With PBE, we obtain for orthorhombic TlInAsBr [Fmmm] (+3% biaxial strain in the (001) plane, other dimensions held) a strain energy per atom of 8.485 meV atom⁻¹ and a mean in-plane stress σ_∥ (positive = tensile) of 1.378 GPa.
With LDA, we obtain for CdTe (+1.5% biaxial strain in the (001) plane) a strain energy per atom of 2.010 meV atom⁻¹ and a mean in-plane stress σ_∥ (positive = tensile) of 0.632 GPa.
Calculations on monoclinic WPt₆Al₆ [Cm] (-3% biaxial strain in the (001) plane) with PBEsol (remark: doubtful) yield a strain energy per atom of 12.82 meV atom⁻¹ and a mean in-plane stress σ_∥ (positive = tensile) of -1.003 GPa.
Calculations on GaAs (-1.2% biaxial strain in the (110) plane) with GFN1-xTB (tight binding) yield a strain energy per atom of 2.270 meV atom⁻¹ and a mean in-plane stress σ_∥ (positive = tensile) of -1.289 GPa.
With CHGNet 0.3.0 (machine-learned potential), we obtain for beta-Cu₂P₂O₇ [C2/m] (+1% biaxial strain in the (100) plane) (remark: not the ground state) a strain energy per atom of 0.297 meV atom⁻¹ and a mean in-plane stress σ_∥ (positive = tensile) of 0.660 GPa.
With PET-OMAD-S+D3(BJ) (machine-learned potential), we obtain for trigonal Ga₄Te₃Se [P3m1] (+1.5% biaxial strain in the (0001) plane) a strain energy per atom of 3.584 meV atom⁻¹ and a mean in-plane stress σ_∥ (positive = tensile) of 1.378 GPa.
With PBE+D3(BJ), we obtain for InN [F-43m] (-2.4% biaxial strain in the (001) plane) a strain energy per atom of 7.791 meV atom⁻¹ and a mean in-plane stress σ_∥ (positive = tensile) of -3.381 GPa.
With PET-MAD-S 1.6 (machine-learned potential), we obtain for hexagonal AgHgIn₆ [P-6m2] (-1% biaxial strain in the (0001) plane) (remark: doubtful: it relaxed to a cell whose proportions differ from the given one's by over 8%) a strain energy per atom of 0.643 meV atom⁻¹ and a mean in-plane stress σ_∥ (positive = tensile) of -0.471 GPa.
Calculations on monoclinic Ni₄In₃Al₃ [P2/m] (+2.4% uniaxial strain along [100], other dimensions held) with MACE-MPA-0 (machine-learned potential) yield a strain energy per atom of 5.877 meV atom⁻¹ and a longitudinal stress in uniaxial tension (+) or compression (−) of 4.663 GPa.
With PET-OMat-S (machine-learned potential), we obtain for tetragonal MnFeNi₆ [P4/mmm] (+1% biaxial strain in the (001) plane, other dimensions held) a strain energy per atom of 2.639 meV atom⁻¹ and a mean in-plane stress σ_∥ (positive = tensile) of 3.742 GPa.
Calculations on tetragonal Fe₉CoPd₂ [P4/mmm] (+0.75% biaxial strain in the (001) plane) with EAM (force field) yield a strain energy per atom of 0.741 meV atom⁻¹ and a mean in-plane stress σ_∥ (positive = tensile) of 1.315 GPa.
Calculations on monoclinic RuNiSi₂ [P2₁] (+2% uniaxial strain along [010], other dimensions held) with MACE-MPA-0 (machine-learned potential) yield a strain energy per atom of 4.478 meV atom⁻¹ and a longitudinal stress in uniaxial tension (+) or compression (−) of 5.641 GPa.